Computed values

1. Au₂ZnGeS₄ in Pmn2₁: PET-OMAD-S (machine-learned potential) minimum optical phonon frequency ω_min at the Γ point (imaginary modes negative) 20.26 cm-1
2. FeNbGe2 in Pmmn, spins 90° spiral: WC largest on-site spin moment 2.244 μB, energy referenced to the calculation started from parallel spins 131.2 meV per Fe atom
3. Ba₂TlPCl₂ in P6̄m2, ε_biax = +1.5% in the (0001) plane: HSE06@PBE computed bandgap 1.17 eV
4. calcium lanthanum rhodium germanide CaLaRh₄Ge₄ in P4/mmm: HSE06 formation energy from the elements -1.03 eV atom⁻¹
5. Cd₃Zn₄S₅Se₂ in R3m, using the Mg₃Zn₄S₅Se₂ cell parameters: PBEsol hole effective mass (harmonic mean over directions) 0.416 m₀
6. Fe₂CrCSn in P4/mmm, ε_biax = -2% in the (001) plane: MGGAC magnetic moment 1.18 μ_B/atom
7. Y3Ir2AgIn3 in P-62m: optB88-vdW density of electronic states g(E) within roughly 0.2 eV on either side of the Fermi level 0.667 states/eV per atom
8. indium gallium oxide In₃GaO in Pm3̄m, using the Y₃GaO cell parameters: sX-LDA computed bandgap 0.00 eV
9. Al₃SbSeS₂ in Cm: HSE06 computed bandgap 0.00 eV
10. SrZnBiF in P4/nmm, +1.5% biaxial strain in the (001) plane, other dimensions held: Hartree-Fock strain energy per atom 4.287 meV/atom, average of the two in-plane principal stresses (tension taken as positive) 1.679 GPa
11. BiSeI in P2₁/m: rev-vdW-DF2 hole effective mass (harmonic mean over directions) 0.935 m₀, shear modulus (VRH average) 7.98 GPa, E_Hill 20.69 GPa, Voigt-Reuss-Hill Poisson ratio ν_VRH 0.297
12. francium silver chloride Fr₂AgCl₆ in Fm3̄m, at a pressure of 4.5 GPa: HSE06 computed bandgap 0.00 eV